At the HSE06 level, YScLa2O6 [P-3m1] shows a theoretical band gap of 3.2 eV. In experiments on unstrained SrSe (NaCl type, Fm-3m), the optical gap is 3.73 eV (300 K, absorption edge). According to HSE06@PBE, SrSe [Fm-3m] (on the lattice of SrTe) has a theoretical band gap of 3.1 eV. As measured, AlSb (F-43m) has a band gap of 1.62 eV (300 K). At the HSE06@PBE level, wurtzite AlSb shows a theoretical band gap of 1.6 eV. At the PBEsol level, Li4WO4 [I4/m] shows a theoretical band gap of 0.0 eV. At the LDA+SOC level, a sheet of Sn3Ge5S4Se4 shows a theoretical band gap of 0.5 eV. At the r2SCAN level, the Zr-Ni-Cu compound ZrNiCu [P-62m] (+1.5% strain applied along the [1-100] axis) shows a theoretical band gap of 0.0 eV. At the LDA level, CaZnGeBi2 [P-6m2] shows a theoretical band gap of 0.0 eV. At the PBE0@PBE level, indium gallium selenide (InGaSe2) [R3m] (+1.5% strain applied along the [1-100] axis) (remark: doubtful: a single step from semilocal orbitals may not be sound here) shows a theoretical band gap of 1.4 eV. At the HSE06@PBE level, AgLiTaNbO6 [R3] shows a theoretical band gap of 4.0 eV. Experiment gives unstrained HfS2 (P-3m1) a band gap of 1.9 eV. According to HSE06, CdI2-type HfS2 (biaxial ε∥ = -0.5%, (0001) plane) has a theoretical band gap of 1.6 eV. At the PBE level, a sheet of tin molybdenum selenide (SnMoSe4) (uniaxial strain of +2.4% in the sheet plane, transverse to the shortest primitive vector) shows a theoretical band gap of 0.0 eV. According to r2SCAN, Ga2Al2As3Sb [Pm] (on the lattice of Ga2Al2P3Sb) has a theoretical band gap of 1.0 eV.